Calculated properties

Compound & Symmetry & Method & Result \\
\hline
La3PbB & Pm-3m & r2SCAN meta-GGA & DOS within ~0.2 eV of E$_{F}$ 0.508 states/eV per atom \\
Sc$_{3}$NbCo$_{4}$ & P4/mmm & r2SCAN meta-GGA & DOS within ~0.2 eV of E$_{F}$ 0.488 states/eV per atom; spin polarization around the Fermi energy 62.03 %; maximum site-projected spin moment 1.342 Bohr magnetons \\